Q: What does PBEsol+D3(BJ) give for ZnHg2SSe2 (P3m1) (pressure: 1.5 GPa)?
A: The density of states within about 0.2 eV of the Fermi level is 0.431 states/eV per atom.

As measured, unstrained SiC (α (wurtzite), P63mc) has a band gap of 3.3 eV (indirect).
Task: estimate the DD-RSH-CAM result for 21H-carborundum ((0001) in-plane biaxial strain of +3%).
Answer: computed band gap 2.55 eV

Q: What does DFT-PBEsol give for ScRhInAl4 (P4/mmm)?
A: The volume is 17.5 Å³ per atom.

Task: estimate the DFT-r2SCAN result for Ti3MoSi4 (Pm) (-4.5% biaxial strain in the (001) plane).
Answer: computed band gap 0.00 eV

Q: What does rVV10 give for Al2B4N3As3 (Amm2)?
A: The formation energy is -0.15 eV per atom.

Task: estimate the DFT-PBEsol result for FeRhPdMn (I-4m2).
Answer: density of states within about 0.2 eV of the Fermi level 0.748 states/eV per atom, mean Fermi velocity 3.091 10⁵ m/s, spin polarisation near the Fermi level 34.82 % and largest spin moment on one atom 3.309 μB

Task: estimate the DFT-PBEsol result for HfZr5Se6 (P-62m).
Answer: bulk modulus 108 GPa

Q: What does r2SCAN+rVV10 give for ZnCoS2 (P-4m2) (on the lattice of ZnCoSe2)?
A: The net magnetic moment is 0.00 μB per atom.

Q: What does DFT-PBEsol give for Rh4NiAg5 (P3m1)?
A: The formation energy is 0.18 eV per atom.

Task: estimate the DFT-PBEsol result for Hf2ZrSiO8 (Pm) (at the lattice parameters of Hf2ZrTiO8) (remark: doubtful).
Answer: hole mass (harmonic mean over directions) 3.158 m_e

Q: What does SevenNet-0 (machine-learned potential) give for ZrTi3Ge2 (Fmm2) (+2.4% uniaxial strain parallel to [100])?
A: The volume is 17.8 Å³ per atom.

Task: estimate the WC result for SrWF6 (Fm-3m).
Answer: bulk modulus 56 GPa